DFT results

ordered Si$_{0.5}$Sn$_{0.25}$Ge$_{0.25}$ (No. 9) | MS-PBEl | energy of mixing from SiGe and SiSn in the C2/c structure: 12.03 meV/atom